DFT results

With r2SCAN+D3(BJ), we obtain for RbLiSnCl6 [P312] (at a pressure of 4 GPa) a V/N of 24.6 Å³/atom.
Calculations on Ag2HgSnS2Se2 [Fmm2] with GGA-PBEsol yield a V/N of 25.6 Å³/atom.
Calculations on AuAlSe2 [I-42d] with N12 yield a V/N of 23.9 Å³/atom.
Calculations on Ba4ZrSnO8 [Cmmm] with rigid-ion Morse (force field) yield a V/N of 16.7 Å³/atom.
With rev-vdW-DF2, we obtain for PtIr2Cu [P4/mmm] a V/N of 14.0 Å³/atom.
Calculations on Li3NbS3Te [R3m] (-1% (0001) biaxial strain) with GGA-PBEsol yield a V/N of 28.3 Å³/atom.
With GGA-PBEsol, we obtain for KLiSnS2 [C2/m] (at 1 GPa) a V/N of 24.4 Å³/atom.
With r2SCAN meta-GGA, we obtain for CuAgGe4P6 [Cm] a V/N of 20.0 Å³/atom.